Simulation summary

[r2SCAN+rVV10] methylated amorphous SiO2 (a model of SiOCH), with 2.8 Si-CH3 and 1.4 OH per nm², reaction BuCHCH2 → C6H12(CH3)* (in which the surface's Si-C bond parts, with what it took from the surface in brackets; BuCHCH2 = 1-hexene), 1.45 nm² cell (remark: one patch of a glass that a learned potential made; the slab may have a lower form): length of the C-Si bond created by the reaction, measured in the product = 1.85 Å, length of the new C-C bond in the product = 1.52 Å
[r2SCAN+rVV10] otherwise H-terminated Si(001)-(2×1), reaction C2H4(g) → C2H4* (addition to dangling bonds; one C atom bonds to each site) at the two atoms of one dimer (bare Si and bare Si), surface cell area 2.36 nm²: newly formed C-Si bond length in the product (shorter of two) = 1.93 Å, larger of the two new carbon–silicon bond lengths in the product structure = 1.93 Å
[r2SCAN+rVV10] stepped (000-1) surface of 4H-SiC (bilayer step height), all other surface sites capped by H, reaction C2H4(g) → C2H4* (addition to dangling bonds; one C atom bonds to each site) at an atom of a step's edge and a top atom bonded to it (bare Si and bare C), surface cell area 2.62 nm²: C-Si internuclear distance across the new bond in the optimized product structure = 1.90 Å, r(C-C), bond formed, in the product geometry = 1.57 Å